Calculations on an O atom (of a hydroxyl; neighbours Ga at 1.86 Å (which has 4 O), Zn at 2.07 Å (5 O); H at 0.969 Å; 0.97 Å from the defect) at interstitial H (charge -1; as a hydroxyl; nearest metals Ga at 2.3 Å, Zn at 2.5 Å, Zn at 3.0 Å, In at 3.2 Å and Zn at 3.4 Å) in amorphous In-Ga-Zn oxide (In:Ga:Zn = 1:3:2) with HSE06 on r²SCAN geometries (remark: such values missed their lab check; a learned potential made the glass; metals trap two of the electrons, and in HSE06 such forms are almost never as stable as charge +1) yield a ¹⁷O C_Q of 7.87 MHz and an asymmetry ηQ of the quadrupole coupling tensor of 0.75.